Task: estimate the r2SCAN+D3(BJ) result for NiAs-type AlP [P63/mmc] (remark: doubtful).
Answer: density of states within about 0.4 eV of the Fermi level 0.171 states/eV per atom

Q: What does r2SCAN meta-GGA give for a substitutional Mo impurity at the Pd site (Mo_Pd) (site 1 of 4) in keithconnite (Pd₂₀Te₇) (on 1 of 20 sublattice sites)?
A: The density of states within about 0.4 eV of the Fermi level is 0.491 states/eV per atom.

Task: estimate the mTASK result for Ta₆Mo₂W₃Co [Immm].
Answer: density of states within about 0.4 eV of the Fermi level 0.559 states/eV per atom

Task: estimate the GGA-PBEsol result for corundum-type Ti2O3 [R-3c].
Answer: density of states within about 0.4 eV of the Fermi level 0.587 states/eV per atom